- HgCu2GeTe2Se2 in C2, No. 5: Boltzmann equation in the hybrid HSE06 fractional contribution of the wave-like channel to κph at room temperature (BTE, HSE06 force constants) 4.48 %, HSE06-BTE average phonon linewidth normalized by frequency at room temperature 3.33 %